Calculated properties

copper oxide (Cu$_{4}$O$_{3}$) (space group No. 141), uniaxial strain ∥ [100]: +0.75%; r2SCAN; magnetization M 0.3 Bohr magnetons per atom
RuIn$_{3}$ intermetallic (space group No. 136), biaxially strained by +2% in the (110) plane; HSE06; calculated band gap E$_{g}$ 0.5 eV
ScTa$_{2}$In$_{4}$ intermetallic (space group No. 139); HISS+SOC; calculated band gap E$_{g}$ 0.0 eV
Hg$_{2}$MgSTe$_{2}$ (space group No. 119); PBEsol; average volume per atom 31 Å³ per atom
MgGa intermetallic (space group No. 12), uniaxial strain ∥ [001]: +1.6%; vdW-DF-cx; calculated band gap E$_{g}$ 0.0 eV
MnB$_{2}$GeO$_{6}$ (space group No. 148), antiferromagnetic order between adjacent (10-11) planes; HISS; average volume per atom 9 Å³ per atom
CeIrAl$_{4}$Ga$_{2}$ intermetallic (space group No. 123), at a pressure of 1.5 GPa; PET-OMat-S (machine-learned potential); average volume per atom 18 Å³ per atom
GaSbO4 (space group P2/c); WC; calculated band gap E$_{g}$ 1.4 eV
Ti$_{2}$W$_{3}$Ni intermetallic (space group No. 5), at a pressure of 8 GPa; PBEsol; average volume per atom 15 Å³ per atom
Ba$_{2}$Mg$_{4}$GaSn$_{3}$ intermetallic (space group No. 115), uniaxial strain ∥ [001]: +0.5%; r2SCAN; average Poisson strain -0.160 %
ordered Ba$_{0.25}$Ca$_{0.75}$O$_{3}$ (space group No. 5); SevenNet-l3i5 (machine-learned potential); average volume per atom 14 Å³ per atom
ordered NbPd$_{2}$In$_{0.5}$Ga$_{0.5}$ (space group No. 47); r2SCAN+SOC; density of states within about 0.2 eV of the Fermi energy 0.610 states/eV per atom
gallium aluminum phosphide (GaAl$_{2}$P$_{3}$) (space group No. 156); HSE12; calculated band gap E$_{g}$ 2.4 eV
barium gold phosphide (BaAuP) (space group No. 119); HSE06; average volume per atom 26 Å³ per atom
Cd$_{3}$AsCl$_{3}$ (space group No. 6); PET-OMAD-S (machine-learned potential) (remark: without LO-TO splitting); highest Γ-point phonon frequency 253 cm-1
ordered La$_{2}$Ni$_{3}$PtSi$_{0.5}$Ge$_{3.5}$ (space group No. 121); AM05 (remark: doubtful: it includes the strain energy of another functional's geometry); formation energy from the elements -0.8 eV per atom
C$_{2}$N$_{2}$Te (space group No. 64), at a pressure of 1.5 GPa; rVV10; average electron effective mass 0.86 m_0
zirconium tantalum aluminum carbide (Zr$_{3}$Ta$_{2}$AlC$_{2}$) (space group No. 156); PET-OMat-S (machine-learned potential) (remark: without LO-TO splitting); highest Γ-point phonon frequency 609 cm-1
Ba$_{4}$TeSI$_{2}$ (space group No. 74); MACE-MPA-0 (machine-learned potential); transverse wave speed c$_{T}$ in a polycrystalline solid 1.634 km/s; elastic Debye temperature θ$_{D}$ 157.4 K
zirconium nitride (Zr$_{4}$N$_{3}$) (space group No. 65), under biaxial strain of +2.4% in the (001) plane, other dimensions fixed; PBEsol; density of states within about 0.2 eV of the Fermi energy 0.423 states/eV per atom; ΔE vs. the undeformed cell 23.21 meV per atom; mean in-plane stress σ$_{∥}$ (positive = tensile) 10.97 GPa
ordered SnS$_{1.2}$Te$_{0.8}$ (space group No. 156); TASK; density of states within about 0.4 eV of the Fermi energy 0.180 states/eV per atom
CSi5 (space group P3m1); LDA; average volume per atom 16 Å³ per atom
GeNbF$_{6}$ (space group No. 225); PBEsol; formation energy from the elements -2.6 eV per atom
manganese vanadium sulfide (MnV$_{2}$S$_{6}$) (space group No. 12); optB88-vdW; density of states within about 0.2 eV of the Fermi energy 0.342 states/eV per atom; spin polarization near the Fermi level -27.78 %; largest atomic spin magnetic moment 1.436 Bohr magnetons
Sc$_{3}$Pd$_{2}$Cu intermetallic (space group No. 164); PBEsol; lowest optical phonon frequency at Γ (imaginary shown as negative) 61.47 cm-1
niobium chromium molybdenum boride (Nb$_{4}$CrMoB$_{4}$) (space group No. 83); PET-OMat-S (machine-learned potential); c$_{44}$ 195.6 GPa; VRH Poisson's ratio 0.218; aggregate compressional wave velocity V$_{P}$ 7.892 km/s; transverse wave speed c$_{T}$ in a polycrystalline solid 4.740 km/s; elastic Debye temperature θ$_{D}$ 682.1 K
copper(I) dicyanamide (CuC$_{2}$N$_{3}$) (space group No. 62); PBEsol; calculated band gap E$_{g}$ 2.5 eV
HfPtS$_{2}$Se$_{2}$ (space group No. 8), lattice parameters set to HfSnS$_{2}$Se$_{2}$ values; r2SCAN+rVV10; Voigt–Reuss–Hill shear modulus 15.58 GPa; modulus of elasticity (Hill average) 35.64 GPa; VRH Poisson's ratio 0.144
FrKGaAgCl$_{6}$ (space group No. 216), lattice parameters set to FrKScAgCl$_{6}$ values; HSE06; absorption edge at α = 10 μm⁻¹ 4.742 eV; reflectance at 589 nm 8.230 %; refractive index at a wavelength of 589 nm 1.805; optical constant k at λ = 589 nm 0.000; refractive index at a wavelength of 193 nm 1.962; optical constant k at λ = 193 nm 0.444
C$_{28}$H$_{16}$S$_{2}$ (space group No. 14); rVV10 (remark: without LO-TO splitting); highest Γ-point phonon frequency 3177 cm-1
EuCa$_{2}$Ga$_{4}$ intermetallic (space group No. 71); PBEsol; ρ 5.187 g cm⁻³; avg. NN distance r$_{NN}$ 2.805 Å; lattice constant a 3.890 Å; b-axis length 4.365 Å; unit-cell edge length c 19.27 Å; mean distance d$_{avg}$ of the 12 nearest atoms from the Eu site 3.230 Å
PdGeS (space group Pca21), -0.75% biaxial strain in the (010) plane; LDA; calculated band gap E$_{g}$ 0.2 eV